Task: estimate the optB88-vdW result for the neutral $\mathrm{V_{P}}$ defect in chalcopyrite zinc tin diphosphide (I$\bar{4}$2d) (32 atoms per supercell) (remark: doubtful: the moment doesn't fit the electron count, so bands are partly filled on this k-mesh).
Answer: net magnetic moment of the simulation cell (spin only) 0.776 μ_B and largest local spin magnetic moment μ$_{spin}$ 0.113 μ_B

Task: estimate the PBE result for the neutral $\mathrm{V_{La}}$ defect in LaAlO$_3$ (lanthanum aluminum oxide) (I4/mcm) (40 atoms per supercell) (remark: doubtful: the moment doesn't fit the electron count, so bands are partly filled on this k-mesh).
Answer: net magnetic moment of the simulation cell (spin only) 1.264 μ_B and largest local spin magnetic moment μ$_{spin}$ 0.063 μ_B

Task: estimate the PBE result for the $\mathrm{C_{N}}$ defect (site 2 of 6) in GaAl$_2$N$_3$ (P3m1) (16.7% C-doped) (remark: doubtful).
Answer: net magnetic moment of the simulation cell (spin only) 0.210 μ_B and largest local spin magnetic moment μ$_{spin}$ 0.116 μ_B

Task: estimate the r2SCAN result for the $\mathrm{Al_{Pt}}$ defect in Cs$_2$PtI$_6$ (cesium hexaiodoplatinate) (Fm$\bar{3}$m) (site fraction 1/4) (remark: doubtful).
Answer: net magnetic moment of the simulation cell (spin only) 0.498 μ_B and largest local spin magnetic moment μ$_{spin}$ 0.032 μ_B

Task: estimate the LDA result for the neutral $\mathrm{V_{Al}}$ defect in ordered Ga$_{0.5}$Al$_{0.5}$N (P3m1) (36 atoms per supercell).
Answer: net magnetic moment of the simulation cell (spin only) 3 μ_B and largest local spin magnetic moment μ$_{spin}$ 0.700 μ_B

Task: estimate the PBE result for a neutral As vacancy in GaAs (Cmc21) (under +1% of biaxial strain in the (10-10) plane, 32-atom cell) (remark: doubtful).
Answer: net magnetic moment of the simulation cell (spin only) 0.044 μ_B and largest local spin magnetic moment μ$_{spin}$ 0.007 μ_B

Task: estimate the PBE+D3(BJ) result for the neutral $\mathrm{V_{Ag}}$ defect in AgSbBr$_4$ (P2/m) (24 atoms per supercell).
Answer: net magnetic moment of the simulation cell (spin only) 0.999 μ_B and largest local spin magnetic moment μ$_{spin}$ 0.215 μ_B

Q: What does PBEsol give for the neutral $\mathrm{V_{As}}$ defect (next to 3 Ga and 1 In) in ordered In$_{0.25}$Ga$_{0.5}$Al$_{0.25}$As (P3m1) (32 atoms per supercell) (remark: doubtful)?
A: The net magnetic moment of the simulation cell (spin only) is 0.272 μ_B and the largest local spin magnetic moment μ$_{spin}$ is 0.016 μ_B.

Q: What does r2SCAN give for the neutral $\mathrm{V_{Al}}$ defect (site 3 of 3) in CrAl$_3$O$_6$ (R3) (40 atoms per supercell)?
A: The net magnetic moment of the simulation cell (spin only) is 9 μ_B and the largest local spin magnetic moment μ$_{spin}$ is 2.851 μ_B.

Task: estimate the r2SCAN result for S substituting for P in a sheet of PbPTe3 (1 in 6) (remark: doubtful).
Answer: net magnetic moment of the simulation cell (spin only) 0.500 μ_B and largest local spin magnetic moment μ$_{spin}$ 0.066 μ_B

Task: estimate the SCAN result for the $\mathrm{As_{Ge}}$ defect (next to 1 Ge and 3 Si) in ordered Ge$_{0.75}$Si$_{0.25}$ (P6$_3$mc) (doped at 1 in 24, biaxially strained by -1.6% in the (0001) plane) (remark: doubtful).
Answer: net magnetic moment of the simulation cell (spin only) 0.209 μ_B and largest local spin magnetic moment μ$_{spin}$ 0.009 μ_B

Q: What does PBE give for Y substituting for Ba in BaSrO2 (P4/mmm) (1 in 8) (remark: doubtful: the moment doesn't fit the electron count, so bands are partly filled on this k-mesh)?
A: The net magnetic moment of the simulation cell (spin only) is 0.778 μ_B and the largest local spin magnetic moment μ$_{spin}$ is 0.038 μ_B.

Q: What does TASK give for the $\mathrm{P_{Se}}$ defect (next to 1 Cd and 3 Mg) in ordered Mg$_{0.5}$Cd$_{0.5}$Se (P3m1) (25% P-doped) (remark: doubtful: the moment doesn't fit the electron count, so bands are partly filled on this k-mesh)?
A: The net magnetic moment of the simulation cell (spin only) is 0.682 μ_B and the largest local spin magnetic moment μ$_{spin}$ is 0.273 μ_B.

Q: What does LDA give for the $\mathrm{Ga_{Si}}$ defect in willemite-II trisilicon tetranitride (I$\bar{4}$3d) (site fraction 1/12) (remark: doubtful)?
A: The net magnetic moment of the simulation cell (spin only) is 1 μ_B.

Task: estimate the PBEsol result for a lead substitutional on sodium (Pb_Na) (site 1 of 2) in Na2H6SeSO10 (P1, no. 1) (substitution level 1/4).
Answer: net magnetic moment of the simulation cell (spin only) 1 μ_B and largest local spin magnetic moment μ$_{spin}$ 0.216 μ_B

Q: What does PBE give for a substitutional vanadium impurity at the Zr site (site 1 of 2) in ordered Hf$_{0.25}$Zr$_{0.75}$O$_2$ (Immm) (site fraction 1/6)?
A: The net magnetic moment of the simulation cell (spin only) is 1 μ_B and the largest local spin magnetic moment μ$_{spin}$ is 0.832 μ_B.